Computed values

Fr2Na6Te3Se [Fmm2] / PBEsol / calculated band gap 1.26 eV
MgHg2ZnTe4 [R3m] / PET-OMAD-S (machine-learned potential) / shear modulus (Hill average) 11.13 GPa / Young's modulus (Hill average) 30.63 GPa / elastic constant C11 60.44 GPa / elastic constant C12 33.91 GPa / elastic constant C13 28.29 GPa / elastic constant C33 67.39 GPa
Hf$_2$ZrAlC$_4$ [Pmmm, orthorhombic] / PBEsol / volume 11.9 Å³/atom
Ba2AlSbO6 [Fm-3m] / PET-OMAD-S (machine-learned potential) / longitudinal speed of sound in a polycrystal 6.455 km/s / transverse speed of sound in a polycrystal 3.767 km/s / elastic Debye temperature 534.1 K